{"compound": "NaLi3Pb2O6", "space_group": "C2/m", "method": "r2SCAN meta-GGA", "enthalpy of formation [eV atom⁻¹]": -1.54}
{"compound": "ZrCu9", "space_group": "C2/m", "method": "r2SCAN meta-GGA", "enthalpy of formation [eV atom⁻¹]": -0.01}
{"compound": "TmAgP2Se6", "space_group": "P-31c", "method": "r²SCAN+rVV10", "enthalpy of formation [eV atom⁻¹]": -0.67}
{"compound": "UBi", "space_group": "R-3m", "method": "r²SCAN+rVV10", "enthalpy of formation [eV atom⁻¹]": -0.36, "experimental value": "UBi (Fm-3m): formation enthalpy -73.6 kJ/mol (298 K)"}
{"compound": "MgRhZn4", "space_group": "F-43m", "method": "r2SCAN meta-GGA", "enthalpy of formation [eV atom⁻¹]": -0.28}
{"compound": "Co3Ga2Ge", "space_group": "Cmmm", "method": "r2SCAN meta-GGA", "enthalpy of formation [eV atom⁻¹]": -0.10}
{"compound": "NbV4In", "space_group": "F-43m", "method": "r2SCAN meta-GGA", "enthalpy of formation [eV atom⁻¹]": 0.03}
{"compound": "Rb2Ca(SeO3)2", "space_group": "R-3m", "method": "r2SCAN meta-GGA", "enthalpy of formation [eV atom⁻¹]": -1.81}
{"compound": "Mg2Fe3As", "space_group": "R-3m", "method": "r2SCAN meta-GGA", "enthalpy of formation [eV atom⁻¹]": -0.06}
{"compound": "C3H2Cl3N3", "space_group": "P21/c", "method": "r²SCAN+rVV10", "enthalpy of formation [eV atom⁻¹]": -0.07}
{"compound": "Ti2GaC", "space_group": "R-3m", "method": "r2SCAN meta-GGA", "enthalpy of formation [eV atom⁻¹]": -0.82}
{"compound": "BaZn6Si2", "space_group": "P4/mmm", "method": "r2SCAN meta-GGA", "enthalpy of formation [eV atom⁻¹]": -0.12}
{"compound": "BaZnGeO4", "space_group": "P63", "method": "r2SCAN meta-GGA", "enthalpy of formation [eV atom⁻¹]": -2.26}
{"compound": "Y2Sc", "space_group": "R3m", "method": "r2SCAN meta-GGA", "enthalpy of formation [eV atom⁻¹]": 0.05}
{"compound": "Mg2IrAu", "space_group": "P4/mmm", "method": "r2SCAN meta-GGA", "enthalpy of formation [eV atom⁻¹]": -0.48}
{"compound": "Y2TiTe4", "space_group": "C2/m", "method": "r²SCAN+rVV10", "enthalpy of formation [eV atom⁻¹]": -1.41}
{"compound": "Ag2TcO2F4", "space_group": "C2/m", "method": "r2SCAN meta-GGA", "enthalpy of formation [eV atom⁻¹]": -1.57}
{"compound": "(NH4)2CrF6", "space_group": "P-3m1", "method": "r²SCAN+U+rVV10", "enthalpy of formation [eV atom⁻¹]": -1.52}
{"compound": "Cs2Np2VSe6", "space_group": "C2/m", "method": "r²SCAN+rVV10", "enthalpy of formation [eV atom⁻¹]": -1.53}
{"compound": "Ni2MnGe", "space_group": "P4/mmm", "method": "r2SCAN meta-GGA", "enthalpy of formation [eV atom⁻¹]": -0.26}
{"compound": "Ac4BiTe3", "space_group": "I4/mmm", "method": "r²SCAN+rVV10", "enthalpy of formation [eV atom⁻¹]": -1.67}
{"compound": "Ca3La2Si4", "space_group": "Pnma", "method": "r2SCAN meta-GGA", "enthalpy of formation [eV atom⁻¹]": -0.73}
{"compound": "CaTiPt2", "space_group": "P4/mmm", "method": "r2SCAN meta-GGA", "enthalpy of formation [eV atom⁻¹]": -0.96}
{"compound": "SrNi2Sn", "space_group": "R-3m", "method": "r2SCAN meta-GGA", "enthalpy of formation [eV atom⁻¹]": -0.32}